First-principles data

CuIrAl10 [Pmmm], 1 + 1 superlattice; SCAN; D(E) averaged from about 0.4 eV below to about 0.4 eV above E<sub>F</sub> 0.319 states/eV per atom
Nb<sub>4</sub>FeCu [P4/nbm, #125], 1:1 superlattice; PBEsol; D(E) averaged from about 0.4 eV below to about 0.4 eV above E<sub>F</sub> 1.039 states/eV per atom
NbRu2Zn [P4/mmm]; r2SCAN; D(E) averaged from about 0.4 eV below to about 0.4 eV above E<sub>F</sub> 0.536 states/eV per atom
TiPdGe [Pnma, #62]; optB88-vdW (remark: doubtful: the average over energy may be far from the value at the Fermi level itself, and can even change the other way); D(E) averaged from about 0.4 eV below to about 0.4 eV above E<sub>F</sub> 0.489 states/eV per atom
NbRuO4 [Pmn21], 2 + 2 superlattice; PBEsol; D(E) averaged from about 0.4 eV below to about 0.4 eV above E<sub>F</sub> 0.456 states/eV per atom
Ir<sub>3</sub>Rh<sub>3</sub>Sn<sub>2</sub> [R-3m, #166], 1:1 superlattice; OFR2; D(E) averaged from about 0.4 eV below to about 0.4 eV above E<sub>F</sub> 1.055 states/eV per atom
TiNbBi [P4/nmm, #129]; r2SCAN (remark: doubtful: the average over energy may be far from the value at the Fermi level itself, and can even change the other way); D(E) averaged from about 0.4 eV below to about 0.4 eV above E<sub>F</sub> 0.625 states/eV per atom
NbMoAs<sub>2</sub> [Pc, #7], 2:2 superlattice; WC; D(E) averaged from about 0.4 eV below to about 0.4 eV above E<sub>F</sub> 0.527 states/eV per atom
Hf<sub>4</sub>MnFeIr<sub>2</sub> [P4/mmm, #123], 1:1 superlattice; PBEsol; D(E) averaged from about 0.4 eV below to about 0.4 eV above E<sub>F</sub> 0.511 states/eV per atom; electron spin polarization in an energy window around E<sub>F</sub> 21.89 %; largest atomic spin magnetic moment 1.156 Bohr magnetons; E<sub>MAE</sub> (easy axis > 0) 0.006 meV per atom; volumetric magnetocrystalline anisotropy K<sub>mc</sub> (positive for easy axis, negative for easy plane) 0.057 MJ/m³; orbital moment of the most magnetic element 0.015 Bohr magnetons
LaRhIn<sub>2</sub> [Cmcm, #63]; r2SCAN; D(E) averaged from about 0.4 eV below to about 0.4 eV above E<sub>F</sub> 0.433 states/eV per atom
Ti<sub>4</sub>Fe<sub>3</sub>Ir [P4/mmm, #123]; r2SCAN (remark: doubtful); D(E) averaged from about 0.4 eV below to about 0.4 eV above E<sub>F</sub> 0.538 states/eV per atom; electron spin polarization in an energy window around E<sub>F</sub> 17.45 %; largest atomic spin magnetic moment 1.464 Bohr magnetons; orbital moment of the most magnetic element 0.025 Bohr magnetons
TaOF<sub>2</sub> [P4/mmm, #123]; r²SCAN+rVV10; D(E) averaged from about 0.4 eV below to about 0.4 eV above E<sub>F</sub> 0.456 states/eV per atom
PuGa<sub>2</sub> [P6/mmm, #191]; r2SCAN; D(E) averaged from about 0.4 eV below to about 0.4 eV above E<sub>F</sub> 1.008 states/eV per atom; electron spin polarization in an energy window around E<sub>F</sub> 48.85 %; largest atomic spin magnetic moment 5.329 Bohr magnetons
V<sub>2</sub>Cr<sub>2</sub>GaSnC<sub>2</sub> [P3m1, #156], 1:1 superlattice; MS-B86bl; D(E) averaged from about 0.4 eV below to about 0.4 eV above E<sub>F</sub> 0.607 states/eV per atom; electron spin polarization in an energy window around E<sub>F</sub> 2.42 %; largest atomic spin magnetic moment 2.167 Bohr magnetons
ordered MgAu<sub>2</sub>Al<sub>0.5</sub>Ga<sub>0.5</sub> [P-6m2, #187], 2:2 superlattice; PBEsol (remark: doubtful: differences from other cells or methods may come from unequal k-meshes, smearings or other settings); D(E) averaged from about 0.4 eV below to about 0.4 eV above E<sub>F</sub> 0.218 states/eV per atom
NiSnSb2 [P3m1]; TASK; D(E) averaged from about 0.4 eV below to about 0.4 eV above E<sub>F</sub> 0.528 states/eV per atom
Ta<sub>2</sub>WMn [P4/mmm, #123]; mBEEF; D(E) averaged from about 0.4 eV below to about 0.4 eV above E<sub>F</sub> 0.568 states/eV per atom
Ti<sub>4</sub>InPb [Amm2, #38], 1:1 superlattice; PBEsol (remark: doubtful: it relaxed to a cell whose proportions differ from the given one's by over 8%); D(E) averaged from about 0.4 eV below to about 0.4 eV above E<sub>F</sub> 1.122 states/eV per atom
Rh2CoAl3 [Cmmm]; r2SCAN; D(E) averaged from about 0.4 eV below to about 0.4 eV above E<sub>F</sub> 0.370 states/eV per atom
ordered Cu<sub>2</sub>GeSe<sub>1.5</sub>S<sub>1.5</sub> [Pmm2, #25], 1:1 superlattice; PBEsol; D(E) averaged from about 0.4 eV below to about 0.4 eV above E<sub>F</sub> 0.176 states/eV per atom
Ni<sub>2</sub>TeSe<sub>3</sub>S<sub>3</sub> [P31m, #157], 1:1 superlattice; TASK; D(E) averaged from about 0.4 eV below to about 0.4 eV above E<sub>F</sub> 0.509 states/eV per atom
ordered RhAl<sub>0.5</sub>Ga<sub>0.5</sub> [R-3m, #166], 2:2 superlattice; r2SCAN; D(E) averaged from about 0.4 eV below to about 0.4 eV above E<sub>F</sub> 0.378 states/eV per atom
TiW [Pm-3m]; LDA; D(E) averaged from about 0.4 eV below to about 0.4 eV above E<sub>F</sub> 1.409 states/eV per atom
Zr8NiPtAlGa [P4], 2 + 2 superlattice; HSE03; D(E) averaged from about 0.4 eV below to about 0.4 eV above E<sub>F</sub> 1.034 states/eV per atom
MnCu5 [Amm2]; r²SCAN+rVV10 (remark: not the ground state); D(E) averaged from about 0.4 eV below to about 0.4 eV above E<sub>F</sub> 0.389 states/eV per atom; electron spin polarization in an energy window around E<sub>F</sub> -22.59 %; largest atomic spin magnetic moment 3.959 Bohr magnetons
TiPd<sub>2</sub> [I4/mmm, #139]; vdW-DF-cx; D(E) averaged from about 0.4 eV below to about 0.4 eV above E<sub>F</sub> 0.635 states/eV per atom
ordered CaCoSn<sub>0.5</sub>Si<sub>0.5</sub> [P4mm, #99], 1:1 superlattice; PBEsol+SOC; D(E) averaged from about 0.4 eV below to about 0.4 eV above E<sub>F</sub> 0.789 states/eV per atom
WCo [Pmma, #51]; MS-PBEl; D(E) averaged from about 0.4 eV below to about 0.4 eV above E<sub>F</sub> 0.831 states/eV per atom
Er<sub>2</sub>BiSe [R-3m, #166]; r2SCAN (remark: doubtful: the cells may be in different spin or electronic states, so their differences needn't come from the stated change); D(E) averaged from about 0.4 eV below to about 0.4 eV above E<sub>F</sub> 2.036 states/eV per atom; electron spin polarization in an energy window around E<sub>F</sub> -89.02 %; largest atomic spin magnetic moment 2.699 Bohr magnetons
Hf<sub>2</sub>Zn [I4/mmm, #139]; SCAN; D(E) averaged from about 0.4 eV below to about 0.4 eV above E<sub>F</sub> 0.662 states/eV per atom
TaNbPd [P4/nbm, #125], 2:2 superlattice; r2SCAN; D(E) averaged from about 0.4 eV below to about 0.4 eV above E<sub>F</sub> 0.870 states/eV per atom
ZrMoMgC [P6<sub>3</sub>mc, #186]; HSE06; D(E) averaged from about 0.4 eV below to about 0.4 eV above E<sub>F</sub> 0.559 states/eV per atom